Calculated properties

Formula, Case, Method, Remark, Quadrupole coupling C_Q of ⁶⁷Zn [MHz]
amorphous gallium zinc oxide with an atomic Ga:Zn ratio of 1:5, "Zn atom (bonded to 3 O; to 4 O without the defect; 2.02 Å from the defect) at an O vacancy (charge 0; the missing O was bonded to 4 Zn; nearest metals Zn at 1.6 Å, Zn at 1.7 Å, Zn at 1.7 Å, Zn at 2.0 Å and Zn at 3.1 Å)", LAK on r²SCAN geometries, such values missed their lab check; a learned potential made the glass, 38.1